| formula | space group | system | theory | remark | result |
|---|---|---|---|---|---|
| surface dissociation step HCN* + * → CN* + H* on Si/Ti-terminated Ti₅Si₃(0001) | - | - | harmonic transition-state theory on rev-vdW-DF2 | this method missed its lab check on barriers; the program warned about an electronic state | log10 of the forward rate constant in s⁻¹ (200 °C) -4.1; log10 of the forward rate constant in s⁻¹ (300 °C) -1.0; log10 of the forward rate constant in s⁻¹ (400 °C) 1.2; log10 of the backward rate constant in s⁻¹ (300 °C, per site at unit coverages) -3.0; log10 of the reaction probability per collision from the gas (300 °C) 0.0 |
| alpha-quartz SiO2 | P3221 | Al on Si's site next to a vacancy of O, charge +1, atom: O with 1 Si at 1.61 Å and 1 Al at 1.68 Å, 1.7 Å from the defect | r2SCAN ΔSCF | such values missed their lab check; an unsure alignment | core-level O 1s binding-energy shift (relative to the perfect crystal) -0.02 eV; initial-state part of the O 1s shift (relative to the perfect crystal) 0.07 eV |
| the reaction Ru(CH3C(O)CHC(CH2)O)(acac)(CO)2* → Ru(acac)(CO)2* + CH3C(O)CHC(CH2)O* on Ru(10-11) | - | acac: acetylacetonate | harmonic transition-state theory on RPBE//rev-vdW-DF2 | close to its periodic image, so may depend on the cell's size | log10 of the forward rate constant in s⁻¹ (200 °C) 0.0; log10 of the forward rate constant in s⁻¹ (300 °C) 2.0; log10 of the forward rate constant in s⁻¹ (400 °C) 3.4; log10 of the backward rate constant in s⁻¹ (300 °C, per site at unit coverages) -4.0 |
| gaseous VO(OH)⁻ | - | quartet, anion of: hydroxooxovanadium | PBE0-D3(BJ)//ωB97X-D3(BJ) | the doublet is spin-contaminated, so the true gap may differ much | electronic energy of the doublet relative to the quartet 0.47 eV |